Task: estimate the r2SCAN result for CoIr3Ga4 (Im-3m, no. 229).
Answer: mean atomic volume 13 Å^3/atom

Task: estimate the r2SCAN+rVV10 result for Hf3Te4 (P63/m, no. 176).
Answer: incompressibility 56 GPa

Q: What does r2SCAN give for InBO3 (C2/c)?
A: The formation energy is -2.2 eV/atom.

Task: estimate the derived from a search for surface states (r2SCAN) result for RaH2 (Fm-3m).
Answer: bulk bandgap retention at the surface with a semilocal functional 97 %

Task: estimate the r2SCAN result for CoTiTa3O10 (P42nm, no. 102).
Answer: magnetic moment 0.0 Bohr magnetons per atom

Task: estimate the r2SCAN result for Ti4CuAu3 (Pmmn, no. 59).
Answer: ρ_calc 10.84 g/cm3, E_hull (compound itself excluded from the hull) 14 meV/atom, cohesive energy 4.50 eV/atom and density of states at the Fermi level 0.66 per eV per atom

Task: estimate the r2SCAN result for ordered Sn0.1Si0.9 (Cc, no. 9).
Answer: incompressibility 89 GPa

Task: estimate the r2SCAN result for Er5OsGe3 (P63/mcm, no. 193).
Answer: ρ_calc 10.03 g/cm3, E_hull (compound itself excluded from the hull) 184 meV/atom and density of states at the Fermi level 0.49 per eV per atom

Task: estimate the r2SCAN result for the (10-12) facet of YPtSbO6 (P-31c, no. 163) (remark: on (10−12), O nearest to Pt, H to O).
Answer: activation barrier Ea for H2O(ads) dissociation with the exchange-correlation functional employed 0.11 eV

Task: estimate the HSE06 result for Be4PoTe3 (I-42m, no. 121).
Answer: calculated band gap 2.3 eV

Task: estimate the r2SCAN result for UOCl4 (I4/m).
Answer: formation energy -2.1 eV/atom

Measurements on TiO2 (anatase, I41/amd) find a smallest direct gap of 3.5 eV. Measurements on TiO2 (phase not stated) find a density of 4.26 g/cm³ (theoretical density).
Q: What does r2SCANh give for TiO2 (C2/m, no. 12)?
A: The calculated lowest direct bandgap is 3.80 eV, the ρ_calc is 3.75 g/cm3 and the E_hull (compound itself excluded from the hull) is 31 meV/atom.